Simulation summary

Task: estimate the B3LYP result for Rb2PtSe2 (Immm).
Answer: calculated direct band gap 2.912 eV

Q: What does r²SCAN+D3(BJ) give for 1T-silicon ditelluride (+2% strain along [112̄0], no Poisson relaxation) (remark: doubtful)?
A: The DOS near EF (about ±0.2 eV) is 0.404 states/eV per atom.

Q: What does DFT (r2SCAN) give for B₇NAs₆ (I4̄m2) (at the lattice parameters of B₇NP₆)?
A: The calculated Eg is 0.18 eV.

Task: estimate the hybrid DFT (HSE06) result for YScO4 (Cm) (+1% biaxial strain in the (010) plane).
Answer: calculated Eg 5.43 eV

Task: estimate the MACE-MPA-0+D3(BJ) (machine-learned potential) result for ScAsS₄ (P1̄).
Answer: formation energy -0.86 eV atom⁻¹

Q: What does DFT (r2SCAN) give for Sc₄Al₃N₇ (R3̄m)?
A: The theoretical density is 4.238 g/cm^3, the mean nearest-neighbour (NN) spacing is 2.149 Å, the cell parameter a is 3.050 Å, the c lattice constant is 52.37 Å and the mean distance between the aluminum site and the 6 closest atoms is 2.101 Å.

Q: What does mTASK give for Zr₂SSe₃ (Pm)?
A: The calculated Eg is 1.27 eV.

Q: What does hybrid DFT (HSE06) give for HgMg₃S₂Se₂ (Pmm2)?
A: The calculated direct band gap is 2.308 eV.